Calculated properties

With r2SCAN, we obtain for ScCu₄P₂ [R3̄m] a permittivity at 633 nm (ε1) of 3.3 and a permittivity at 633 nm (ε2) of 20.